Simulation summary

RPBE//r2SCAN+rVV10 gives the reaction BH3(g) → BH2* + H* (dissociative adsorption) at the two atoms of one dimer (bare Si and bare Si) on biaxially strained (+3.0%) clean Si(001)-(2×1) (2.51 nm² cell) (remark: not checked against measurements) a ΔE$_{ads}$ before reaction (negative if bound) of -1.73 eV and a ΔE$_{rxn}$ from the separated reactants to the product of -1.69 eV. DFT-r2SCAN gives an In atom (with a share of the trapped electrons; neighbours O at 2.14, 2.19, 2.41 and 2.44 Å; nearest metal Ga at 2.98 Å; 1.62 Å from the defect) at an O vacancy (charge 0; the missing O was bonded to 1 In and 2 Ga; nearest metals In at 1.6 Å, Ga at 1.7 Å, Ga at 2.9 Å, In at 3.1 Å and Zn at 3.4 Å) in amorphous In-Ga-Zn oxide (In:Ga:Zn = 1:2:1) (remark: a learned potential made the glass; includes a lasting rearrangement of the glass) a Δn$_{s}$ in the atomic sphere relative to the same atom without the defect of 0.16. ωB97X-D3(BJ) predicts that gaseous MoOF2 (name: difluorooxomolybdenum) has a stockholder (Hirshfeld) charge on Mo of 0.90 e, a stockholder (Hirshfeld) charge on O of -0.33 e, a Hirshfeld charge on each F atom of -0.29 e, an unpaired spin population on molybdenum from Hirshfeld analysis of 1.89, an unpaired spin population on oxygen from Hirshfeld analysis of -0.04 and a Hirshfeld spin on each F of 0.08. r2SCAN+rVV10//rev-vdW-DF2 predicts that gaseous GaI3 in the saturated vapor over solid Ga2I6 (molecular crystal, space group P21/c, 2 formula units per primitive cell) (remark: the same calculation in rev-vdW-DF2 missed its lab check on differences between like compounds; melting and decomposition are ignored) has a mole fraction at the temperature giving a vapor pressure of 1 Torr of 0.77. HSE06 ΔSCF on r2SCAN geometries gives Ti$_{\mathrm{W}}$ in 2H-WSe$_{2}$ (2H polytype, at the measured lattice, charge -2, atom: W with 6 Se at 2.52 to 2.53 Å, 3.3 Å from the defect) (remark: such values missed their lab check, which had only other elements) a W 4f core-level shift relative to the perfect crystal of -0.92 eV. DFT-r2SCAN predicts that an O atom (bonded to 2 In and 1 Ga; 3.10 Å from the defect) at interstitial H (charge -1; as a hydroxyl; nearest metals Zn at 2.5 Å, Zn at 2.5 Å, In at 2.6 Å, In at 2.9 Å and In at 3.0 Å) in amorphous In-Ga-Zn oxide (In:Ga:Zn = 4:2:3) (remark: not checked against measurements; a learned potential made the glass; it may ionize in a larger cell; metals trap two of the electrons, and in HSE06 such forms are almost never as stable as charge +1; without the cell's charged background, about 0.2 eV higher per unit of positive charge; with the core hole its sign may differ) has an initial-state O 1s core-level binding energy shift relative to the O average in the defect-free film of -0.64 eV and an initial-state ΔBE(O 1s) vs. the same atom without the defect of -0.96 eV. PBE0-D3(BJ)//ωB97X-D3(BJ) predicts that the gas-phase dissociative electron attachment e⁻ + Pd(acac)2 → Pd(acac) + acac⁻ (acac: acetylacetonato) (remark: not checked against measurements) has a reaction threshold energy from thermochemistry at 0 K of 0.75 eV. r2SCAN+rVV10//PBE0-D3(BJ) gives the gas-phase reaction Rh(hfac)(CO)2 → Rh(hfac)(CO) + CO (hfac: hexafluoroacetylacetonate) (remark: not checked against measurements) a heat of reaction, ΔH, at 298 K of 244.8 kJ mol⁻¹. ωB97X-D3(BJ) predicts that gaseous BMe2F (name: fluorodimethylborane) has a center–ligand internuclear distance R(B–C) of 1.569 Å, a B–F distance of 1.345 Å, an angle subtended at B by two C atoms of 125 deg, a smallest C–B–F bond angle of 117 deg and a θ$_{max}$(C–B–F) of 118 deg. ωB97M-V/SMD//B3LYP-D4 with no outer waters and a literature proton hydration energy gives the aqueous half-reaction [Cu(C5H7O2)(H2O)4]⁺ + e⁻ ⇌ [Cu(C5H7O2)(H2O)] + 3 H2O (ligand, in any protonation state: acetylacetonate) (remark: this method missed its lab check; the method's mean absolute error on like measurements is 0.49 V) a standard redox potential (vs. SHE) of 0.21 V. HISS gives an N vacancy near the interface of pseudomorphic Al$_{0.25}$Ga$_{0.75}$N on GaN(0001) (6.1 Å into the Al0.25Ga0.75N from interface 1, the Ga face, (0001), of GaN against Al0.25Ga0.75N, at a site bonded to 1 Al + 3 Ga, Fermi level at the VBM of GaN, against N2 molecules) (remark: one site in one model; not checked against measurements) a formation energy of the +3 charge state of -0.44 eV, a formation energy of the +2 charge state of 0.52 eV, a formation energy of the +1 charge state of 1.43 eV, a formation energy of the 0 charge state of 5.09 eV and a formation energy of the -1 charge state of 8.93 eV. PBEsol ΔSCF on r2SCAN+rVV10 geometries predicts that a Ru atom (bonded to 6 C, and to Al of the surface) of intact adsorbed (benzene)(1,3-cyclohexadiene)ruthenium on bare RuAl(110) (coverage 1.00 per nm²) (remark: not checked against measurements; partly dissociated, with a bond stretched by over 18%; at best metastable, as a reacted form is lower; less sure for a transition metal in a compound) has a core-level Ru 3d5/2 binding-energy shift (relative to Ru bonded to 10 C in gaseous Ru(C6H6)(chd), after adding the adsorbate-free surface's work function) of -0.52 eV. scalar-relativistic Hartree-Fock gives an isolated pair of neutral F and Pt atoms (lowest electronic state found, relative to the separate atoms) (remark: not checked against measurements; lacks spin-orbit coupling, which matters here) an interatomic potential at 1.4 Å of 6.335 eV, an interatomic potential at 1.5 Å of 2.589 eV and an interatomic potential at 1.6 Å of 0.374 eV. PBE0-D3(BJ)//ωB97X-D3(BJ) predicts that the formation of Ti(SiCl$_{3}$)Cl$_{3}$ from TiCl$_{4}$ and SiCl$_{2}$ via gas-phase insertion (remark: the same calculation in ωB97M-V missed its lab check on transition metals' reaction enthalpies) has a reaction enthalpy ΔH$_{r}$ (298 K) of -90.4 kJ mol⁻¹. DFT (LDA) predicts that the P21/c monoclinic phase of HfO$_{2}$ with Zr dopants occupying 50% of cation sites (stress-free, one quasi-random Hf16Zr16O64 cell) (remark: not checked against measurements) has an E − E_Pca2_1 of -44.2 meV per formula unit. HSE06-D3(BJ)//r2SCAN+rVV10 gives the reaction O-H* + Ru(EtCp)(NC4H4) → O-Ru(EtCp)* + pyrrole (Ru(EtCp)(NC4H4) = (ethylcyclopentadienyl)(pyrrolyl)ruthenium) on m-ZrO$_{2}$(-111) hydroxylated with 4.5 bridging OH nm⁻² (1.33 nm² cell) (remark: r2SCAN+rVV10 missed its lab check on barriers; a higher saddle may lie on the way; a lower path may exist) an E$_{TS}$ − E$_{IS}$, with the adsorbed state as initial state (IS) of 1.65 eV and an apparent barrier (transition state vs. separated reactants) of -0.22 eV. DFT-r2SCAN predicts that Hg on Hf's site in monoclinic HfO2 in P21/c (in its lowest form at each charge) (remark: the supercell may bias an open shell's anisotropy; not checked against measurements) has a lowest eigenvalue of the elastic dipole tensor in charge state -1, with the Fermi level at the VBM (positive for lattice expansion) of 6.9 eV, a middle eigenvalue of the elastic dipole tensor, charge state -1, E$_{F}$ at the valence band maximum (positive for lattice expansion) of 12.1 eV and a largest principal value of the elastic dipole tensor in charge state -1 with the Fermi level at the VBM (positive for lattice expansion) of 14.2 eV. HSE06 on r2SCAN geometries gives a Ga atom (neighbours O at 1.90, 1.92, 1.94 and 2.07 Å; nearest metal Ga at 2.84 Å; 1.86 Å from the defect) with the most spin in its sphere at an O vacancy (charge +1; the missing O was bonded to 3 In and 1 Ga; nearest metals Ga at 1.9 Å, In at 2.3 Å, In at 2.6 Å, In at 2.6 Å and Ga at 3.2 Å) in amorphous In-Ga-Zn oxide (In:Ga:Zn = 1:4:1) (remark: not checked against measurements; a learned potential made the glass; this method's Ga and In couplings were 30 to 70% too small in two measured radicals; the isotropic part lacks core polarization; this form is never the stable one in HSE06) a ⁶⁹Ga isotropic hyperfine coupling constant of 1389 MHz, a smallest-magnitude principal value of the ⁶⁹Ga hyperfine tensor of 1348 MHz, an intermediate-magnitude ⁶⁹Ga A-tensor principal component of 1350 MHz and a ⁶⁹Ga hyperfine principal value (largest in magnitude) of 1468 MHz. ωB97M-V//ωB97X-D3(BJ) gives gaseous 4-MeOC6H4NH2 (name: 4-methoxyaniline) an IP_vert of 7.38 eV and an IE_ad of 6.94 eV. ωB97M-V//ωB97X-D3(BJ) gives the gas-phase oxidative addition of SiH2Cl2 to RhCl(PF3) to form Rh(SiH2Cl)Cl2(PF3) an Eckart transmission coefficient at 100 °C for the highest-energy transition state of the singlet path of 1, an Eckart transmission coefficient at 200 °C for the highest-energy transition state of the singlet path of 1, an Eckart transmission coefficient at 300 °C for the highest-energy transition state of the singlet path of 1 and an Eckart transmission coefficient at 400 °C for the highest-energy transition state of the singlet path of 1. LAK on r2SCAN geometries predicts that an O atom (neighbours Ga at 1.88 Å (which has 4 O), Ga at 1.90 Å (4 O), Zn at 1.96 Å (4 O); 3.41 Å from the defect) at an O vacancy holding one H (charge +1; as H on metal; the missing O was bonded to 1 In, 1 Ga and 2 Zn; nearest metals Ga at 1.8 Å, Zn at 1.9 Å, In at 2.4 Å, Zn at 2.6 Å and Ga at 3.6 Å) in amorphous In-Ga-Zn-O (In:Ga:Zn = 1:3:2) (remark: such values missed their lab check; a learned potential made the glass) has a nuclear quadrupole coupling constant C_Q of ¹⁷O of 3.50 MHz and a quadrupolar asymmetry parameter η$_{Q}$ of 0.47. r2SCAN ΔSCF on r2SCAN+rVV10 geometries predicts that a surface Ga atom (bonded to 6 O; 3.2 Å below the surface's top heavy atom; one of 4 alike) of OH-terminated β-Ga$_{2}$O$_{3}$(010) with 5.8 terminal and 5.8 bridging hydroxyls per nm² (remark: its lab check passed, but had no case like this; its calibration, in a metal, may not carry over) has a Ga 2p3/2 BE (vs. E$_{vac}$, one-point calibration to experiment) of 1122.49 eV. DFT-r2SCAN predicts that crystalline SiGe (F-43m) containing 6.25 Sb_Ge impurities per hundred Ge sites (1.5×10²¹ cm⁻³) (ordered alloy, periodic array of neutral dopants, at the undoped r2SCAN lattice, no spin-orbit coupling) (remark: not checked against measurements; the sampled k-points may miss some valleys) has a height of the Fermi level above the conduction band bottom in the undoped crystal with the same free-electron density and a uniform neutralising background of 0.361 eV. r2SCAN-D4//ωB97X-D3(BJ) gives gaseous OsOF2⁻ (doublet, anion of: difluorooxoosmium) an electronic energy of the quartet relative to the doublet of 0.27 eV.